DFT results

Calculations on Mo2Si (P4/nmm) (on the lattice of Ti2Si) with WC yield a density of electronic states g(E) within roughly 0.2 eV on either side of the Fermi level of 0.765 states/eV per atom.

With HSE06, we obtain for MgZnS2 (I-42d) (at 1 GPa) a calculated band gap Eg of 4.01 eV.

Calculations on face-centered tetragonal In (+1% uniaxial strain along [001]) with r2SCAN yield a phonon-limited basal-plane resistivity at 300 K of 9.695 μΩ-cm, a c-axis ρe-ph at 300 K of 9.722 μΩ-cm, an electron-phonon coupling strength λ of 1.105 and a mean free path of electrons at 300 K of 8.052 nm. In experiments on unstrained In (I4/mmm), the resistivity is 8.33 μΩ cm (in the basal plane, 298 K) and the electron–phonon coupling constant is 0.8 (recommended thermodynamic lambda). In experiments on unstrained In (tetragonal, I4/mmm), the resistivity is 8 μΩ cm (single crystal, along c, 298 K).

Calculations on SrMgGaGe2 (I-4m2) with PBEsol yield a K0 of 52 GPa.

With r2SCAN, we obtain for orthorhombic Rh3Al5 (#35) a density of electronic states g(E) within roughly 0.2 eV on either side of the Fermi level of 0.388 states/eV per atom.

Calculations on hexagonal CsAcS2 (#194) with r2SCAN yield a lowest optical-branch frequency at the BZ center (negative for an imaginary mode) of 28.66 1/cm, a direction-averaged optical dielectric constant of 4.127, a mean long-wavelength refractive index of 2.031 and a ne − no of -0.128.

Calculations on orthorhombic HfSi (#63) with r²SCAN+SOC (remark: doubtful: it includes the strain energy of another functional's geometry) yield a formation energy from the elements of -0.85 eV per atom. When HfSi (Pnma) is measured, the formation enthalpy is -34 kcal/mol (298 K, listed as formation energy).

With PBEsol, we obtain for tetragonal In4PAs2Sb (#82) a lowest optical-branch frequency at the BZ center (negative for an imaginary mode) of 47.26 1/cm, a directionally averaged lattice thermal conductivity κL at 300 K of 12.15 W m⁻¹ K⁻¹, a κL perpendicular to c at 300 K of 12.46 W m⁻¹ K⁻¹, a lattice thermal conductivity in the c direction at 300 K of 11.52 W m⁻¹ K⁻¹ and a mean phonon thermal conductivity κph at 300 K, excluding phonon-isotope scattering of 12.17 W m⁻¹ K⁻¹.